Simulation summary

With HSE06, we obtain for KLuTe2 (#166) a calculated band gap of 2.09 eV.
Calculations on Co15Pt5Cu7Ge (#164) with r2SCAN yield a mass per unit volume of 11.73 g/cc, an energy relative to competing phases of 54 meV/atom, a cohesive energy Ec of 4.72 eV per atom and a DOS(EF) of 0.44 per eV per atom.
With PBEsol, we obtain for Ba2La3AsSe2S2 (I4/mmm) a mass per unit volume of 5.67 g/cc, an energy relative to competing phases of 58 meV/atom and a DOS(EF) of 0.35 per eV per atom.
Calculations on CdTe2 (#205) (start: r²SCAN) with G0W0@r2SCAN yield a minimum direct gap from r²SCAN-based G₀W₀ of 1.39 eV and a smallest vertical gap minus band gap by single-shot GW on r2SCAN orbitals of 0.27 eV.
Calculations on Tl4In3AlS8 (#9) with r2SCAN+rVV10 yield a calculated band gap of 2.12 eV.
With the study of adsorption in HSE06+D4 (starting from r2SCAN's structures), we obtain for the (100) surface of GaAl5O9 (C2/m) an adsorption energy E_ads of H2O calculated using HSE06 with the D4 dispersion correction of -0.60 eV.
Calculations on UTaO5 (#15) with r2SCAN+U yield a cell volume per atom of 14.0 Å³ per atom.
Calculations on K2Ag3Au7 (#44) with r2SCAN yield a bulk modulus of 84 GPa.